Simulation summary

## Ga3AlP4 [Pmm2], -3% uniaxial strain along [001]
DFT-PBE results
length of lattice vector a: 3.932 angstrom
b-axis length: 7.861 angstrom
c: 5.336 angstrom
mass density: 3.625 g/cc
average distance from each atom to its closest neighbor: 2.373 angstrom
distance from aluminum to the closest atom in its first coordination shell: 2.370 angstrom